Computed values

## Si, substitutional ruthenium (RuSi), electrically neutral
r2SCAN results
displacement of Ru from the lattice site: 0.00 Å

## 4H-SiC, ruthenium substituting for silicon (RuSi), 4H polytype, Si(h) site, q = 0
r2SCAN results
displacement of Ru from the lattice site: 0.00 Å